HfTeSe4 [P2/m] / vdW-DF2 / computed smallest direct gap: 0.785 eV
NaCsPo [P4/nmm], (100) facet, 5.4-Å-thick slab / HSEsol / computed smallest direct gap: 2.058 eV
GaAl3BAs5 [Imm2], (010) surface, 7.7 Å film / HSE / computed smallest direct gap: 1.551 eV
K₂HOCl [P2₁/m], (100) facet, 12.1-Å-thick slab / r2SCAN+D3(BJ) / computed smallest direct gap: 4.192 eV
Li₂FrAs [Pmmn], (010) facet, 14.1-Å-thick slab / HISS / computed smallest direct gap: 1.300 eV
MgSrSi [Pnma] / HSE / computed smallest direct gap: 0.431 eV
Ba₃SiCl₂ [Immm], (100) facet, 9.4-Å-thick slab / GGA-PBEsol (remark: doubtful: the gap is so narrow that the bands may be crossed or inverted) / computed smallest direct gap: 0.070 eV
HfIn₂O₅ [Cmcm] / HISS+SOC / computed smallest direct gap: 5.122 eV / directionally averaged hole effective mass (harmonic mean): 1.371 m_0
ordered Sn₀.₅Ge₀.₅O₂ [C2/m] / HSE12 / computed smallest direct gap: 4.762 eV
RbSb [P2₁/c] / HSE / computed smallest direct gap: 1.193 eV [experiment: RbSb (P212121): band gap 0.88 eV]
BiCaO₃ [P2₁/c], (010) facet, 12.0-Å-thick slab / r2SCAN+D3(BJ) / computed smallest direct gap: 2.397 eV
Ra2TlTaO6 [Fm-3m], (110) surface, 9.0 Å film / GGA-PBEsol (remark: doubtful: the cell isn't fully relaxed) / computed smallest direct gap: 0.282 eV
FrPbCO3F [P-6m2], (11-20) surface, 13.5 Å film / GGA-PBEsol (remark: doubtful: the cells may differ in a second way, such as a distortion that only some of them made, so their differences needn't come from the stated change) / computed smallest direct gap: 3.277 eV
AlGaNSb [Cc] / optB88-vdW / computed smallest direct gap: 0.752 eV
ZnBeS₂ [Pmn2₁], (010) facet, 14.5-Å-thick slab / HSE / computed smallest direct gap: 4.023 eV
ZnHgSeTe [Pmn2₁] / r²SCAN (remark: doubtful: the gap is so narrow that the bands may be crossed or inverted) / computed smallest direct gap: 0.114 eV
CaCs₂Cl₂I₂ [I4/mmm] / HSE / computed smallest direct gap: 5.371 eV / directionally averaged hole effective mass (harmonic mean): 1.307 m_0
In₂AlSe₃ [P1], ultrathin sheet, 2-layer slab / HSE06+D3 / computed smallest direct gap: 2.391 eV
SnCdK₂S₄ [I4̄2m], (100) facet, 15.4-Å-thick slab / HSE12s / computed smallest direct gap: 3.411 eV
MgSeO₄ [I4̄], (100) facet, 5.4-Å-thick slab / HSE / computed smallest direct gap: 5.749 eV
Al₅PAsSb₃ [Imm2], (010) facet, 8.4-Å-thick slab / HSE / computed smallest direct gap: 1.464 eV
Ge [P4₂/mnm], (001) facet, d_slab = 10.0 Å, hydrogen termination / r²SCAN / computed smallest direct gap: 2.000 eV
NaIBr₂ [P6₃/mmc] / HSE / computed smallest direct gap: 2.347 eV / directionally averaged hole effective mass (harmonic mean): 1.609 m_0
BeHg3Te4 [I-42m] / LAK / computed smallest direct gap: 0.427 eV